DFT results

Crystal & Case & Theory & Average distance from each atom to its closest neighbor [angstrom] & Geometric slab thickness excluding atomic radii [angstrom] & min. internuclear distance [angstrom] \\
\hline
M'-type TaYO$_4$ (010) & 11.1 Å thick & PBE & 1.964 & 10.11 & 1.845 \\